DFT results

LaScCuSi2 (space group I-4m2) | r²SCAN | E_f: -0.65 eV per atom
orthorhombic MnAlGe (space group #62) | r²SCAN | E_f: -0.03 eV per atom
tetragonal SrAgSi (space group #119) | LDA (remark: doubtful: it includes the strain energy of another functional's geometry) | E_f: -0.36 eV per atom
cubic Er3InO (space group #221) | mBEEF | E_f: -1.66 eV per atom